{"compound": "Rb₂TeSe₂", "space_group": "Cmc2₁, #36", "method": "N12-SX", "calculated min. direct gap [eV]": 1.645}
{"compound": "Sc₄GeS₃", "space_group": "I4/mmm, #139", "system": "(100) surface plane, 13.1 Å thick", "method": "vdW-DF-C09", "remark": "doubtful: it includes the strain energy of another functional's geometry", "surface energy σ [J/m²]": 0.98}
{"compound": "K₂MnI₅", "space_group": "I4mm, #107", "system": "(100) surface plane, 8.3 Å thick", "method": "PBEsol", "electron affinity (EA) [eV]": 5.00}
{"compound": "Yb4Rh7Sb6", "space_group": "Im-3m", "system": "Ag substituting for Rh (6-fold site), 1 in 14", "method": "r2SCAN", "remark": "doubtful", "DOS within ~0.4 eV of E_F [states/eV per atom]": 3.833}
{"compound": "Sc2PbZrO6", "space_group": "R3", "system": "neutral Sc vacancy (site 2 of 2), 70-atom cell, from the pure elements", "method": "r2SCAN", "remark": "doubtful: the cell isn't fully relaxed", "formation energy [eV]": 10.58}
{"compound": "NiNb₂S₄Se₂", "system": "ultrathin sheet", "method": "HISS", "DOS within ~0.4 eV of E_F [states/eV per atom]": 0.089}
{"compound": "Sc₃PtGa₂Al₃", "space_group": "P-62m, #189", "system": "(10-10) surface plane, 5.8 Å thick", "method": "HSE06", "calculated energy band gap [eV]": 0.00}
{"compound": "TaNb2Mo3", "space_group": "Cmm2", "system": "(100) surface, 9.6 Å film", "method": "HSE06", "DOS within ~0.2 eV of E_F [states/eV per atom]": 0.806}
{"compound": "In₂Al₆SnSb₇", "space_group": "Imm2, #44", "system": "intermediate defect pair", "method": "HSE06", "remark": "doubtful: the cells may differ in a second way, such as a distortion that only some of them made, so their differences needn't come from the stated change", "calculated largest spacing between adjacent energy levels near the Fermi level [eV]": 0.919}
{"compound": "MgV₄S₈", "space_group": "F-43m, #216", "system": "(001) surface plane, 4.9 Å thick", "method": "LDA", "remark": "doubtful: it includes the strain energy of another functional's geometry", "surface energy σ [J/m²]": 0.59}
{"compound": "HfZrAu₂Ge₄", "space_group": "P4mm, #99", "system": "neutral Hf vacancy (V_Hf), 32-atom supercell", "method": "PBEsol", "DOS within ~0.4 eV of E_F [states/eV per atom]": 0.446}
{"compound": "TlAlF₄", "space_group": "C2/c, #15", "system": "neutral F vacancy (V_F) (2-fold site), 24-atom supercell", "method": "r²SCAN+rVV10", "total magnetic moment per cell [μB]": 1, "largest atomic spin magnetic moment [μB]": 0.034}
{"compound": "CoFCl", "system": "neutral Cl vacancy in a sheet, 36-atom cell", "method": "r2SCAN", "remark": "doubtful: the cell isn't fully relaxed", "electron affinity (EA) [eV]": 4.97}
{"compound": "LuY₂Co₉", "space_group": "R-3m, #166", "method": "PBEsol", "DOS within ~0.4 eV of E_F [states/eV per atom]": 1.345, "spin polarization near the Fermi level [%]": -53.37, "largest atomic spin magnetic moment [μB]": 1.372}
{"compound": "Ti₂PtCu", "space_group": "P4/mmm, #123", "system": "neutral C at an interstitial site (Cᵢ), supercell size: 32 atoms, reference: pure elements", "method": "LDA", "remark": "doubtful: it includes the strain energy of another functional's geometry", "formation energy [eV]": -0.83}
{"compound": "MnFe₂Co₈Ni", "space_group": "Cmm2, #35", "system": "(010) surface plane, 15.7 Å thick", "method": "HSE06", "remark": "doubtful", "E_vac − E_F [eV]": 4.14}